Computed values

Q: What does CCSD(T)//PBE0-D3(BJ) give for the gas-phase reaction RuCpH(CO)2 → RuCp(CO)2 + H (remark: not checked against measurements)?
A: The BDE_298 is 321.3 kJ mol⁻¹.